When IrAl(110) (Al/Ir termination) with a cyclopentadienyl adlayer (in-plane cell area 1.02 nm²) is calculated with r2SCAN+rVV10//rev-vdW-DF2 (remark: not checked against measurements), the adsorbate formation energy averaged over the layer, 1.0 nm⁻², with chemical potentials set by CH₄(g) and H₂(g) is 5.29 eV, the adsorbate formation energy averaged over the layer, 2.0 nm⁻², with chemical potentials set by CH₄(g) and H₂(g) is 5.16 eV and the adsorbate formation energy averaged over the layer, 3.9 nm⁻², with chemical potentials set by CH₄(g) and H₂(g) is 5.58 eV.

When an O atom (bonded to 2 Ga and 1 Zn; to 1 In, 2 Ga and 1 Zn without the defect; 2.48 Å from the defect) at an O vacancy holding two H (charge 0; as two H on metals; the missing O was bonded to 2 In and 1 Ga; nearest metals In at 1.8 Å, Ga at 1.8 Å, In at 2.3 Å, Ga at 3.1 Å and Ga at 3.2 Å) in amorphous multicomponent oxide with In, Ga and Zn cations in a mole ratio of 1:3:2 is calculated with LAK on r2SCAN geometries (remark: such values missed their lab check; a learned potential made the glass), the C_Q(¹⁷O) is 4.01 MHz.

We ran PBEsol on GaN (wurtzite), Y content 33.3% of cation sites ((0001) layer under equibiaxial strain of -2%, one Ga₃₂Y₁₆N₄₈ special quasi-random cell, domain-wall-free polarity inversion through the h-BN-like layered structure) (remark: the same calculation in r2SCAN+rVV10 missed its lab check; real films switch at far lower fields) and found that its homogeneous-switching coercive field from the path's steepest slope, forward is 31.4 MV/cm and its backward intrinsic coercive field (maximum-slope estimate from the switching path) is 34.8 MV/cm.

We ran harmonic transition-state theory on optB88-vdW//rev-vdW-DF2 on the reaction Ta(NH3)F* → Ta(NH2)(HF)* on N-terminated ε-TaN(10-11) (remark: the same calculation in rev-vdW-DF2 missed its lab check on barriers) and found that its 200 °C forward rate constant, log10(k/s⁻¹) is -7.4, its 300 °C forward rate constant, log10(k/s⁻¹) is -3.7, its 400 °C forward rate constant, log10(k/s⁻¹) is -1.0 and its log10(k_−1/s⁻¹), reverse step, T = 300 °C is 9.7.

We ran PBE0-D3(BJ) on the gas-phase reaction Be(NH2)2 → Be(NH2) + NH2 (remark: not checked against measurements) and found that its bond-breaking enthalpy at 298 K is 470.7 kJ mol⁻¹ and its ΔrS(298 K, 1 bar) is 158 J/(mol K).

When a layer of adsorbed CH₃O on aluminum-terminated RuAl (100) (in-plane cell area 1.07 nm²) is calculated with rev-vdW-DF2 (remark: the surface itself rearranges), the work function at an adsorbate density of 9.3 nm⁻² is 3.39 eV and the average Bader charge per adsorbate at a coverage of 9.3 nm⁻² is -0.88 e.

When a neutral Sn atom on Ge's site in H-covered Ge(001)-2×1 (1.28 nm² cell) is calculated with r2SCAN+rVV10 (remark: this method missed its lab check), the layer-9-to-top-layer segregation energy, negative values favour segregation is -0.07 eV, the segregation energy from the ninth to the second atomic layer, negative if favourable is -0.11 eV, the layer-9-to-layer-3 segregation energy, inter-row position, negative values favour segregation is -0.22 eV, the ΔE_seg (L9 → L3, sub-dimer-row site), <0 favourable is 0.11 eV, the segregation energy from the ninth to the fourth atomic layer (between the dimer rows), negative if favourable is -0.14 eV and the segregation energy from the ninth to the fourth atomic layer (under a dimer row), negative if favourable is 0.13 eV.

We ran r2SCAN+rVV10 with PBEsol's Born charges and ε∞ on the 8-formula-unit perovskite SrTiO₃ cell containing 1 Ca in place of Ti and 1 vacant O site (minimum-energy configuration among those sampled, fully optimized, P1 symmetry, a ≤ b ≤ c in pseudocubic notation, monodomain, clamped-cell response at 0 K) (remark: this method missed its lab check; a very soft mode makes the permittivity uncertain along one axis; the cell is polar, so this may be a frozen ferroelectric's response; omits the quantum motion that keeps real SrTiO3 non-polar) and found that its avg. static dielectric constant κ is 93.4, its static dielectric constant along a is 64.6, its static dielectric tensor component εbb is 135 and its total (ionic + electronic) dielectric constant in the c direction is 81.1.